Computed values

* Cu2Pd4Pt5 [No. 12]: DFT-r2SCAN plasma frequency ωp 3.65 eV, √⟨v_F²⟩ 2.51 ×10⁵ m/s, figure of merit ρ0λ 11.0 ×10⁻¹⁶ Ω m², ħω_p,min 3.35 eV, maximum Drude plasma frequency 4.05 eV, ρλ along the most favorable axis 9.46 ×10⁻¹⁶ Ω m²
* Co2Sc2Zr [No. 15]: DFT-r2SCAN plasma frequency ωp 2.48 eV, √⟨v_F²⟩ 2.31 ×10⁵ m/s, figure of merit ρ0λ 19.6 ×10⁻¹⁶ Ω m², ħω_p,min 2.16 eV, maximum Drude plasma frequency 2.95 eV, ρλ along the most favorable axis 14.5 ×10⁻¹⁶ Ω m²
* AgGe2Te4 [P-42m]: r2SCAN+rVV10 plasma frequency ωp 2.95 eV, √⟨v_F²⟩ 5.06 ×10⁵ m/s, figure of merit ρ0λ 28.8 ×10⁻¹⁶ Ω m², ħω_p,min 2.74 eV, maximum Drude plasma frequency 3.05 eV, ρλ along the most favorable axis 27.5 ×10⁻¹⁶ Ω m²
* CoIr2Y8 [No. 12]: DFT-r2SCAN plasma frequency ωp 2.04 eV, √⟨v_F²⟩ 2.33 ×10⁵ m/s, figure of merit ρ0λ 29.7 ×10⁻¹⁶ Ω m², ħω_p,min 1.56 eV, maximum Drude plasma frequency 2.67 eV, ρλ along the most favorable axis 18.8 ×10⁻¹⁶ Ω m²
* As3CS3Y8 [No. 166]: DFT-r2SCAN plasma frequency ωp 3.13 eV, √⟨v_F²⟩ 4.86 ×10⁵ m/s, figure of merit ρ0λ 26.3 ×10⁻¹⁶ Ω m², ħω_p,min 2.93 eV, maximum Drude plasma frequency 3.22 eV, ρλ along the most favorable axis 24.8 ×10⁻¹⁶ Ω m²
* Hf2ZrIrAu2Al3 [Amm2]: DFT-r2SCAN plasma frequency ωp 2.81 eV, √⟨v_F²⟩ 3.66 ×10⁵ m/s, figure of merit ρ0λ 25.6 ×10⁻¹⁶ Ω m², ħω_p,min 2.07 eV, maximum Drude plasma frequency 3.85 eV, ρλ along the most favorable axis 12.8 ×10⁻¹⁶ Ω m²
* ZrNiP2 [Pnma]: DFT-r2SCAN plasma frequency ωp 2.93 eV, √⟨v_F²⟩ 3.49 ×10⁵ m/s, figure of merit ρ0λ 20.8 ×10⁻¹⁶ Ω m², ħω_p,min 2.70 eV, maximum Drude plasma frequency 3.32 eV, ρλ along the most favorable axis 16.4 ×10⁻¹⁶ Ω m²
* AlCo8Sc3 [No. 160]: DFT-r2SCAN plasma frequency ωp 3.02 eV, √⟨v_F²⟩ 2.09 ×10⁵ m/s, figure of merit ρ0λ 13.8 ×10⁻¹⁶ Ω m², ħω_p,min 2.96 eV, maximum Drude plasma frequency 3.14 eV, ρλ along the most favorable axis 13.5 ×10⁻¹⁶ Ω m²
* BaCa2MgAg4 [R-3m]: DFT-r2SCAN plasma frequency ωp 3.79 eV, √⟨v_F²⟩ 5.11 ×10⁵ m/s, figure of merit ρ0λ 18.6 ×10⁻¹⁶ Ω m², ħω_p,min 3.48 eV, maximum Drude plasma frequency 3.94 eV, ρλ along the most favorable axis 17.2 ×10⁻¹⁶ Ω m²
* CaFe2AsP [I4mm]: DFT-r2SCAN plasma frequency ωp 1.32 eV, √⟨v_F²⟩ 2.83 ×10⁵ m/s, figure of merit ρ0λ 91.0 ×10⁻¹⁶ Ω m², ħω_p,min 1.19 eV, maximum Drude plasma frequency 1.54 eV, ρλ along the most favorable axis 86.1 ×10⁻¹⁶ Ω m²
* In2Pt9Ti [No. 123]: DFT-r2SCAN plasma frequency ωp 3.38 eV, √⟨v_F²⟩ 3.42 ×10⁵ m/s, figure of merit ρ0λ 16.4 ×10⁻¹⁶ Ω m², ħω_p,min 3.00 eV, maximum Drude plasma frequency 3.55 eV, ρλ along the most favorable axis 14.9 ×10⁻¹⁶ Ω m²
* GeIrMg2 [No. 194]: DFT-r2SCAN plasma frequency ωp 5.10 eV, √⟨v_F²⟩ 8.36 ×10⁵ m/s, figure of merit ρ0λ 17.4 ×10⁻¹⁶ Ω m², ħω_p,min 1.41 eV, maximum Drude plasma frequency 6.17 eV, ρλ along the most favorable axis 12.3 ×10⁻¹⁶ Ω m²
* Ni5Cu5Zn2 [C2/m]: DFT-r2SCAN plasma frequency ωp 4.64 eV, √⟨v_F²⟩ 4.23 ×10⁵ m/s, figure of merit ρ0λ 10.3 ×10⁻¹⁶ Ω m², ħω_p,min 3.72 eV, maximum Drude plasma frequency 5.19 eV, ρλ along the most favorable axis 8.43 ×10⁻¹⁶ Ω m²
* Cu4Ga2ScZn [No. 166]: DFT-r2SCAN plasma frequency ωp 6.27 eV, √⟨v_F²⟩ 7.05 ×10⁵ m/s, figure of merit ρ0λ 9.19 ×10⁻¹⁶ Ω m², ħω_p,min 6.19 eV, maximum Drude plasma frequency 6.44 eV, ρλ along the most favorable axis 8.72 ×10⁻¹⁶ Ω m²
* Ag2Br4Rb [No. 131]: r2SCAN+rVV10 plasma frequency ωp 1.91 eV, √⟨v_F²⟩ 2.68 ×10⁵ m/s, figure of merit ρ0λ 36.6 ×10⁻¹⁶ Ω m², ħω_p,min 0.05 eV, maximum Drude plasma frequency 2.34 eV, ρλ along the most favorable axis 24.4 ×10⁻¹⁶ Ω m²
* Sr2Pt3ZnSi4 [P-4m2]: DFT-r2SCAN plasma frequency ωp 4.96 eV, √⟨v_F²⟩ 6.87 ×10⁵ m/s, figure of merit ρ0λ 14.2 ×10⁻¹⁶ Ω m², ħω_p,min 3.40 eV, maximum Drude plasma frequency 5.58 eV, ρλ along the most favorable axis 11.5 ×10⁻¹⁶ Ω m²
* Cr2C [Pnnm]: DFT-r2SCAN plasma frequency ωp 1.40 eV, √⟨v_F²⟩ 1.67 ×10⁵ m/s, figure of merit ρ0λ 43.5 ×10⁻¹⁶ Ω m², ħω_p,min 0.74 eV, maximum Drude plasma frequency 1.76 eV, ρλ along the most favorable axis 28.9 ×10⁻¹⁶ Ω m²
* HfTi3Ru4 [Pmmm]: DFT-r2SCAN plasma frequency ωp 4.57 eV, √⟨v_F²⟩ 7.31 ×10⁵ m/s, figure of merit ρ0λ 17.5 ×10⁻¹⁶ Ω m², ħω_p,min 4.51 eV, maximum Drude plasma frequency 4.63 eV, ρλ along the most favorable axis 17.0 ×10⁻¹⁶ Ω m²
* Al3Y2Zn5 [No. 72]: DFT-r2SCAN plasma frequency ωp 5.28 eV, √⟨v_F²⟩ 8.13 ×10⁵ m/s, figure of merit ρ0λ 15.1 ×10⁻¹⁶ Ω m², ħω_p,min 5.06 eV, maximum Drude plasma frequency 5.58 eV, ρλ along the most favorable axis 13.0 ×10⁻¹⁶ Ω m²
* HfGaSi [Cmcm]: DFT-r2SCAN plasma frequency ωp 5.12 eV, √⟨v_F²⟩ 6.86 ×10⁵ m/s, figure of merit ρ0λ 14.0 ×10⁻¹⁶ Ω m², ħω_p,min 4.16 eV, maximum Drude plasma frequency 5.57 eV, ρλ along the most favorable axis 11.6 ×10⁻¹⁶ Ω m²
* Sc2Zr3Rh2 [C2/m]: DFT-r2SCAN plasma frequency ωp 2.69 eV, √⟨v_F²⟩ 2.35 ×10⁵ m/s, figure of merit ρ0λ 17.5 ×10⁻¹⁶ Ω m², ħω_p,min 2.18 eV, maximum Drude plasma frequency 3.02 eV, ρλ along the most favorable axis 14.7 ×10⁻¹⁶ Ω m²
* YCo6P4 [P-6m2]: DFT-r2SCAN plasma frequency ωp 1.32 eV, √⟨v_F²⟩ 1.49 ×10⁵ m/s, figure of merit ρ0λ 50.4 ×10⁻¹⁶ Ω m², ħω_p,min 1.05 eV, maximum Drude plasma frequency 1.73 eV, ρλ along the most favorable axis 32.0 ×10⁻¹⁶ Ω m²
* Pd5Pt2 [No. 12]: DFT-r2SCAN plasma frequency ωp 5.75 eV, √⟨v_F²⟩ 3.65 ×10⁵ m/s, figure of merit ρ0λ 6.92 ×10⁻¹⁶ Ω m², ħω_p,min 5.49 eV, maximum Drude plasma frequency 5.95 eV, ρλ along the most favorable axis 6.66 ×10⁻¹⁶ Ω m²
* Mg2Ag3Zn2 [C2/m]: DFT-r2SCAN plasma frequency ωp 7.39 eV, √⟨v_F²⟩ 11.6 ×10⁵ m/s, figure of merit ρ0λ 10.8 ×10⁻¹⁶ Ω m², ħω_p,min 7.26 eV, maximum Drude plasma frequency 7.52 eV, ρλ along the most favorable axis 10.7 ×10⁻¹⁶ Ω m²
* Ir8SrY3 [No. 160]: DFT-r2SCAN plasma frequency ωp 2.90 eV, √⟨v_F²⟩ 2.87 ×10⁵ m/s, figure of merit ρ0λ 18.1 ×10⁻¹⁶ Ω m², ħω_p,min 2.73 eV, maximum Drude plasma frequency 2.98 eV, ρλ along the most favorable axis 17.2 ×10⁻¹⁶ Ω m²
* Co4Zn5 [No. 139]: DFT-r2SCAN plasma frequency ωp 6.12 eV, √⟨v_F²⟩ 6.47 ×10⁵ m/s, figure of merit ρ0λ 11.1 ×10⁻¹⁶ Ω m², ħω_p,min 6.11 eV, maximum Drude plasma frequency 6.13 eV, ρλ along the most favorable axis 10.1 ×10⁻¹⁶ Ω m²
* Ag5Mg [No. 12]: DFT-r2SCAN plasma frequency ωp 8.30 eV, √⟨v_F²⟩ 13.0 ×10⁵ m/s, figure of merit ρ0λ 9.59 ×10⁻¹⁶ Ω m², ħω_p,min 8.05 eV, maximum Drude plasma frequency 8.50 eV, ρλ along the most favorable axis 9.17 ×10⁻¹⁶ Ω m²
* PtAuBi6 [R-3]: r2SCAN+rVV10 plasma frequency ωp 4.92 eV, √⟨v_F²⟩ 7.74 ×10⁵ m/s, figure of merit ρ0λ 16.8 ×10⁻¹⁶ Ω m², ħω_p,min 4.86 eV, maximum Drude plasma frequency 5.04 eV, ρλ along the most favorable axis 16.1 ×10⁻¹⁶ Ω m²
* Ni2Pt9Rh [No. 123]: DFT-r2SCAN plasma frequency ωp 5.62 eV, √⟨v_F²⟩ 3.83 ×10⁵ m/s, figure of merit ρ0λ 6.78 ×10⁻¹⁶ Ω m², ħω_p,min 5.10 eV, maximum Drude plasma frequency 5.87 eV, ρλ along the most favorable axis 6.33 ×10⁻¹⁶ Ω m²
* AuCaInLa [No. 216]: DFT-r2SCAN plasma frequency ωp 4.67 eV, √⟨v_F²⟩ 5.73 ×10⁵ m/s, figure of merit ρ0λ 14.5 ×10⁻¹⁶ Ω m²
* Ag3ClF5 [No. 12]: DFT-r2SCAN plasma frequency ωp 1.16 eV, √⟨v_F²⟩ 1.91 ×10⁵ m/s, figure of merit ρ0λ 77.3 ×10⁻¹⁶ Ω m², ħω_p,min 0.51 eV, maximum Drude plasma frequency 1.48 eV, ρλ along the most favorable axis 43.6 ×10⁻¹⁶ Ω m²
* Hf3Se4 [C2/m]: DFT-r2SCAN plasma frequency ωp 2.38 eV, √⟨v_F²⟩ 3.26 ×10⁵ m/s, figure of merit ρ0λ 30.5 ×10⁻¹⁶ Ω m², ħω_p,min 1.45 eV, maximum Drude plasma frequency 2.85 eV, ρλ along the most favorable axis 23.0 ×10⁻¹⁶ Ω m²